## a-HfO2-ZrO2-La2O3 (molar ratio 58.1:34.4:7.5)
DFT (r2SCAN) results
remark: a learned potential made the glass
static dielectric constant: 20.4

## a-Bi2O3-PbO-TiO2 (molar ratio 48.1:37:14.8)
r2SCAN+rVV10 results
remark: a learned potential made the glass
density: 7.962 g/cm³
Young's modulus: 37.1 GPa
mean coordination of the cations: 4.72
mean bond length: 2.242 Å
formation energy: -1.51 eV/atom

## a-Te82Ge18
r2SCAN+D3 results
remark: a learned potential made the glass
formation energy: 0.0807 eV/atom

## a-Ta2O5-SiO2 (molar ratio 56.2:43.8)
r2SCAN+rVV10 results
remark: a learned potential made the glass
density: 5.972 g/cm³
Young's modulus: 79.7 GPa
mean coordination of the cations: 5.10
mean bond length: 1.871 Å
formation energy: -2.99 eV/atom